Calculated properties

Task: estimate the PBEsol on rescaled r2SCAN geometries result for He migration by the interstitial mechanism in NbAl3 [I4/mmm] (remark: not checked against measurements; one hop wasn't confirmed by a DFT saddle, so a barrier may be higher).
Answer: migration barrier for 3D diffusion without ZPE correction 1.20 eV and 3D diffusion barrier with r2SCAN zero-point correction 1.19 eV

Q: What does RPBE on rescaled r2SCAN geometries give for Cl migration by the interstitial mechanism in WSi2 [I4/mmm] (remark: not checked against measurements)?
A: The migration barrier for 3D diffusion without ZPE correction is 1.82 eV and the 3D diffusion barrier with r2SCAN zero-point correction is 1.80 eV.

Task: estimate the PBEsol on rescaled r2SCAN geometries result for F hopping between interstitial positions in hexagonal Ta<sub>2</sub>AlC [P6<sub>3</sub>/mmc] (remark: not checked against measurements).
Answer: migration barrier for 3D diffusion without ZPE correction 8.09 eV and 3D diffusion barrier with r2SCAN zero-point correction 8.12 eV

Q: What does RPBE on rescaled r2SCAN geometries give for F hopping between interstitial positions in cubic Nb [Im-3m] (remark: not checked against measurements)?
A: The migration barrier for 3D diffusion without ZPE correction is 0.46 eV and the 3D diffusion barrier with r2SCAN zero-point correction is 0.46 eV.